- In4V2Hf in I4/mmm: PBEsol density of states N(E) averaged over approximately EF ± 0.4 eV 0.651 states/eV per atom
- W3Te4 in P63/m, uniaxial [1-100] strain of +3%, laterally clamped: SOGGA density of states N(E) averaged over approximately EF ± 0.4 eV 0.589 states/eV per atom, strain energy Es 7.160 meV/atom, longitudinal stress in uniaxial tension (+) or compression (−) 3.145 GPa
- TaMo2N3 in R32: HSE06 density of states N(E) averaged over approximately EF ± 0.4 eV 0.417 states/eV per atom, Hill shear modulus 210.5 GPa, modulus of elasticity (Hill average) 534.0 GPa, Γ-point frequency of the computational cell's topmost phonon branch 568.5 cm^-1, ΔH_mix relative to MoN (P-6m2) and TaN (P-6m2) -4.461 meV/atom, polycrystalline Poisson's ratio ν (Hill average) 0.268
- Fe2GdSi2 in I4/mmm: mBEEF density of states N(E) averaged over approximately EF ± 0.4 eV 0.589 states/eV per atom, spin polarization near EF -40.03 %, highest spin magnetic moment among all atomic sites 6.905 μ_B
- Sn2PdLa5 in I4/mmm: vdW-DF-C09 density of states N(E) averaged over approximately EF ± 0.4 eV 1.030 states/eV per atom
- GaCd2Pd in Fmmm: HISS density of states N(E) averaged over approximately EF ± 0.4 eV 0.248 states/eV per atom
- Nb3TaHf2C4 in C2: r2SCAN density of states N(E) averaged over approximately EF ± 0.4 eV 0.309 states/eV per atom, Γ-point frequency of the computational cell's topmost phonon branch 679.3 cm^-1, ΔH_mix relative to HfNb2C2 (Immm) and HfTa2C2 (Immm) -1.238 meV/atom
- Ti2MoRuN2 in Imm2: LDA density of states N(E) averaged over approximately EF ± 0.4 eV 0.633 states/eV per atom
- Li2Au4YLa5 in I4mm: PBEsol density of states N(E) averaged over approximately EF ± 0.4 eV 1.017 states/eV per atom, Hill shear modulus 16.70 GPa, modulus of elasticity (Hill average) 44.73 GPa, elastic constant C11 81.52 GPa, elastic constant C12 29.19 GPa, elastic constant C13 37.34 GPa
- Al4AuPt5Ca2 in Cmmm, uniaxial [001] strain of +1.5%, laterally clamped: HSE12 (remark: doubtful) density of states N(E) averaged over approximately EF ± 0.4 eV 0.241 states/eV per atom, strain energy Es 3.581 meV/atom
- Ti3GeTe8 in P2: PBEsol density of states N(E) averaged over approximately EF ± 0.4 eV 0.636 states/eV per atom, Hill shear modulus 21.95 GPa, modulus of elasticity (Hill average) 58.26 GPa, Γ-point frequency of the computational cell's topmost phonon branch 262.9 cm^-1, polycrystalline Poisson's ratio ν (Hill average) 0.327, isotropic aggregate VP 3.651 km s⁻¹
- Ga3In3Ba4Si2 in Imm2: LDA density of states N(E) averaged over approximately EF ± 0.4 eV 0.558 states/eV per atom
- WTi2C2Si in P3m1: HSE03 density of states N(E) averaged over approximately EF ± 0.4 eV 0.330 states/eV per atom
- Al3Rh2Ta in P4/mmm: r2SCAN-L density of states N(E) averaged over approximately EF ± 0.4 eV 0.357 states/eV per atom
- AuAgRh4La4 in C2/m: PBEsol density of states N(E) averaged over approximately EF ± 0.4 eV 0.656 states/eV per atom, Hill shear modulus 18.45 GPa, modulus of elasticity (Hill average) 51.38 GPa, Γ-point frequency of the computational cell's topmost phonon branch 174.6 cm^-1, ΔH_mix relative to La2Rh2Au (Cmmm) and La2Rh2Ag (Cmmm) 3.091 meV/atom, polycrystalline Poisson's ratio ν (Hill average) 0.392
- Al3In3N2Sb4 in P3m1: r2SCAN+SOC density of states N(E) averaged over approximately EF ± 0.4 eV 0.186 states/eV per atom
- In9Mo2Nb in Fmmm: HSE12s density of states N(E) averaged over approximately EF ± 0.4 eV 0.187 states/eV per atom, spin polarization near EF 12.72 %, highest spin magnetic moment among all atomic sites 1.440 μ_B, ΔH_mix relative to MoIn3 (I4/mmm) and NbIn3 (I4/mmm) 4.832 meV/atom
- Ag2SO2 in Fdd2: PBEsol density of states N(E) averaged over approximately EF ± 0.4 eV 0.470 states/eV per atom
- CoNiAu2Sn8 in I4/mmm: r2SCAN+rVV10 density of states N(E) averaged over approximately EF ± 0.4 eV 0.455 states/eV per atom
- Ti2MgO4 in Fd-3m, +1% (110) biaxial strain: LDA+U density of states N(E) averaged over approximately EF ± 0.4 eV 0.557 states/eV per atom
- TiNb2AlC2 in P63/mmc: HISS density of states N(E) averaged over approximately EF ± 0.4 eV 0.236 states/eV per atom
- Cr3Mo2WB6 in C2, on the lattice of Ta3Mo2WB6: HSE06 density of states N(E) averaged over approximately EF ± 0.4 eV 0.433 states/eV per atom
- Ga2MoVHf2 in P-4m2: HISS density of states N(E) averaged over approximately EF ± 0.4 eV 0.534 states/eV per atom, ΔH_mix relative to HfVGa (P4/nmm) and HfMoGa (P4/nmm) -25.99 meV/atom
- InAl3Zn2Ti6 in I4mm: r2SCAN density of states N(E) averaged over approximately EF ± 0.4 eV 0.817 states/eV per atom, Γ-point frequency of the computational cell's topmost phonon branch 336.4 cm^-1, ΔH_mix relative to Ti3ZnAl2 (P4/mmm) and Ti3ZnIn2 (P4/mmm) 3.404 meV/atom
- Ti5TaC6 in P-3m1: MS-B86bl density of states N(E) averaged over approximately EF ± 0.4 eV 0.201 states/eV per atom
- CrWV2Ta2 in P4mm: HSE06 density of states N(E) averaged over approximately EF ± 0.4 eV 0.851 states/eV per atom, ΔH_mix relative to Ta4WCr (P4/mmm) and V4WCr (P4/mmm) 17.25 meV/atom
- SnAuAgPd3 in Pm: AM05 density of states N(E) averaged over approximately EF ± 0.4 eV 0.316 states/eV per atom
- CaGe2P2 in C2/m: SCAN+rVV10 density of states N(E) averaged over approximately EF ± 0.4 eV 0.088 states/eV per atom
- HfMo4Se9Te in P3m1: r2SCAN+rVV10 density of states N(E) averaged over approximately EF ± 0.4 eV 0.567 states/eV per atom
- FeRu2Nb in I4/mmm: PBEsol (remark: doubtful: the average over energy may be far from the value at the Fermi level itself, and can even change the other way) density of states N(E) averaged over approximately EF ± 0.4 eV 0.798 states/eV per atom
- Ga2PN in P4/mmm: vdW-DF-cx density of states N(E) averaged over approximately EF ± 0.4 eV 0.397 states/eV per atom
- Co6ZnGaSn4 in P6/mmm: LDA (VWN) density of states N(E) averaged over approximately EF ± 0.4 eV 1.134 states/eV per atom, spin polarization near EF -41.47 %, highest spin magnetic moment among all atomic sites 0.684 μ_B